| Formula | System | Theory | Remark | Result |
|---|---|---|---|---|
| defect complex of an oxygen vacancy and an added fluorine atom near the a-SiO2/a-InGaZnO4 heterointerface (model 2) | z = 0.5 Å into amorphous InGaZnO4, with z = 0 at interface 2 | r2SCAN meta-GGA | one site in one model; not checked against measurements | binding energy (positive if bound) relative to a free F atom (charge +1 before and after) 6.85 eV |
| O vacancy with added F near the amorphous Al2O3/amorphous InGaZnO4 interface | z = 0.2 Å into amorphous InGaZnO4, with z = 0 at interface 1 | r2SCAN meta-GGA | one site in one model; a lower structure may be missing; not checked against measurements | binding energy (positive if bound) relative to a free F atom (Fermi level at the VBM of amorphous InGaZnO4) 3.85 eV; binding energy (positive if bound) relative to a free F atom (Fermi level at mid-gap of amorphous InGaZnO4) 4.60 eV; binding energy (positive if bound) relative to a free F atom (Fermi level at the CBM of amorphous InGaZnO4) 5.36 eV |